DFT results

We ran r2SCAN on TaN (space group P-6m2) (WC structure, sheared on the (0001) plane in the [2-1-10] direction, all other stresses zero) (remark: past the first instability in r2SCAN) and found that its minimum Ta–N distance at maximum stress among atoms that are neighbors in the unstrained crystal is 2.09 Å and its maximum Ta–N bond length at peak stress (bonds as defined in the unstrained crystal) is 2.55 Å.